DFT results

Cd-Te bond breaking by HBr(aq) in CdTe modeled as a Cd(OH)(H₂O)₂-TeH cluster, 3 further explicit waters, etchant at 1 mol/L, its parts already together, a path on which the metal first binds the new group by ωB97M-V/C-PCM//B3LYP-D4 (remark: this method missed its lab check; the change with temperature is unreliable; the metal has fewer neighbors than in many solids, so may react far more easily than its film; the metal may hold too few waters; ωB97M-V's barriers on metals are below measured ones) => common logarithm of the transition-state theory (TST) rate per bond per second with 1 molar pre-associated etchant at 80 °C 5.5
a-SiO₂ slab with a surface OH concentration of 4.1 per nm², reaction O-H* + O-GeBr3* → (O)2GeBr2* + HBr (later ligand exchange; following O-H* + GeBr4 → O-GeBr3* + HBr; the grafted Ge is bonded to one O of the surface), 1.45 nm² cell by transition-state theory on r²SCAN+rVV10 (remark: this method missed its lab check on barriers; one patch of a glass that a learned potential made) => log₁₀(k/s⁻¹) for barrier crossing at 100 °C -1.9, log₁₀(k/s⁻¹) for barrier crossing at 200 °C 1.0, log₁₀(k/s⁻¹) for barrier crossing at 300 °C 2.9, log₁₀(k/s⁻¹) for barrier crossing at 400 °C 4.2
Bi atom inserted into amorphous TiSi, relaxed from the largest voids, mean over sites by RPBE on r²SCAN geometries (remark: not checked against measurements; a learned potential made the glass) => insertion energy relative to bulk Bi 1.62 eV
zirconium (Zr) in P6₃/mmc, no. 194, Irᵢ migration by optB86b-vdW on r²SCAN geometries (remark: not checked against measurements; a lower path may be missing; activation energies built on it missed their lab check) => migration barrier in all three dimensions 0.33 eV
(0001) face of beta-Si₃N₄ carrying 6.0 NH₂ sites and 6.0 NH sites per nm², band of the rock of NH2 bonded to Si (mixed with the wag of NH2 bonded to Hf and Si; the highest in wavenumber of 3 such; one mode per cell) at the reacting site after the step N-HfCl(NH2)2* + NH3 → N-Hf(NH2)3* + HCl (earlier: HfCl4 binds at N-H and loses Cl as HCl, then NH3 replaces the grafted group's Cl with NH2, releasing HCl (twice)), 1.5 nm² cell by rev-vdW-DF2 (remark: such values missed their lab check in r2SCAN+rVV10; the product may have lower forms) => harmonic wavenumber 957 cm⁻¹
4H-silicon carbide, La_C defect, 4H polytype, hexagonal (h) C site, charge +2, 1 unpaired electron, La relaxed off the site by DFT (r2SCAN) => La displacement from the ideal lattice site 0.65 Å
polar orthorhombic (Pca21) Hf0.5Zr0.5O2 with Ba on 6.25% of the cation sites and Nb on 12.5% of the cation sites, stress-free, one quasi-random Hf13Zr13Nb4Ba2O64 cell, single domain, axis 1 the long one and 3 along the polarization as counted from fluorite by r²SCAN+rVV10 => clamped-ion term e33^(0) 0.63 C/m², relaxed-ion minus clamped-ion piezoelectric constant e33 -2.11 C/m², elastic stiffness coefficient C33, clamped-ion contribution 412 GPa
(V_O + N) complex near the interface of an amorphous Al₂O₃ layer on ZnO(112̄0), 0.5 Å into the ZnO from interface 1 by TASK (remark: one site in one model; one charge is only metastable; the same calculation in HSE06 missed its lab check) => +2/+1 trap level above the ZnO valence band edge -0.32 eV, +1/0 trap level above the ZnO valence band edge -0.45 eV
non-crystalline In-Zn oxide of metal composition In:Zn = 5:1, In atom (with a share of the trapped electrons; neighbours O at 2.20, 2.24, 2.25 and 2.26 Å; nearest metal In at 2.98 Å; 2.81 Å from the defect) at interstitial H (charge -1; as a hydroxyl; nearest metals Zn at 2.5 Å, Zn at 2.7 Å, In at 2.8 Å, In at 2.8 Å and In at 2.9 Å) by DFT (r2SCAN) (remark: such values missed their lab check, which had only other elements; a learned potential made the glass; it may ionize in a larger cell; metals trap two of the electrons, and in HSE06 such forms are almost never as stable as charge +1) => ¹¹⁵In nuclear quadrupole coupling constant (C_Q) 122 MHz, asymmetry parameter of the nuclear quadrupole interaction 0.89
clean (101) face of TiO₂ in the anatase structure, Ta atom (in C8H24N4Ta; bonded to 4 N, and to 3 O of the surface) of the adsorbed product of the step Ta(NMe2)5 → Ta(NMe2)4* + NMe2*, coverage 0.86 per nm² by r²SCAN ΔSCF on r²SCAN+rVV10 geometries (remark: its lab check passed, but had no case like this; its calibration, in a metal, may not carry over; the product may have lower forms; less sure for a transition metal in a compound) => Ta 4f7/2 BE (vs. E_vac of the adsorbate-free surface, one-point calibration to experiment) 31.56 eV
clean Ta(110) surface, surface Ta atom (bonded to 2 H and 10 Ta, and to 2 C of the adsorbate; 0.2 Å above the adsorbate-free surface's top heavy atom) beside reacted C2H4 (split into C2H2 (on Ta) and 2 × H (on Ta)), coverage 0.81 per nm² by r²SCAN+rVV10 (remark: other products may be lower) => d(Ta–H) 1.99 Å, min. Ta-Ta bond distance 2.86 Å, longest Ta-Ta bond distance 3.37 Å, d_min(Ta_surf–C_ads) 2.36 Å, d_max(Ta–C_ads) 2.37 Å
In₂O₃ in the amorphous phase, O atom (bonded to 4 In at 2.18 to 2.28 Å) (the lower in coupling of 2 such), defect-free, quenched sample 5 by r²SCAN with semicore states (remark: such values missed their lab check; a learned potential made the glass; the sign means little, as η is near 1) => NQCC C_Q for ¹⁷O -2.27 MHz
hafnium silicate (HfSiO₄) in I4₁/amd, no. 141, Re_Hf defect by DFT (r2SCAN) => QTAIM charge of the Re atom with the defect in the -3 charge state 0.76 e
trimolybdenum silicide (Mo₃Si) in Pm3̄n, no. 223, Cr3Si-type structure, in tension along [100], other stresses relaxed by DFT (r2SCAN) => min. phonon freq. (15% tensile strain, small-supercell q-points, excl. Γ acoustic modes, imaginary if < 0) 1.89 THz, min. phonon freq. (17.5% tensile strain, small-supercell q-points, excl. Γ acoustic modes, imaginary if < 0) 0.83 THz
Ca/Nb co-substituted Pca2₁ HfO₂ (Ca on 6.25% of cation sites, Nb on 12.5% of cation sites), stress-free, one quasi-random Hf26Nb4Ca2O64 cell, uniform polarization reversal with oxygen crossing the cation planes, through Pbcm by DFT (LDA) (remark: the same calculation in r2SCAN+rVV10 missed its lab check; real films switch at far lower fields) => forward intrinsic coercive field (maximum-slope estimate from the switching path) 17.8 MV/cm, ideal coercive field from the steepest point of the switching energy profile, backward 21.3 MV/cm
CO adsorbed at the Si-terminated ZrSi₂(021) surface, indexed with c < a < b by r²SCAN+rVV10//rev-vdW-DF2 (remark: the same calculation in rev-vdW-DF2 missed its lab check on binding energies) => ΔG of adsorption at 200 °C and a pressure of 10 Pa, harmonic adsorbate model 0.01 eV, ΔG of adsorption at 300 °C and a pressure of 10 Pa, harmonic adsorbate model 0.24 eV, ΔG of adsorption at 400 °C and a pressure of 10 Pa, harmonic adsorbate model 0.46 eV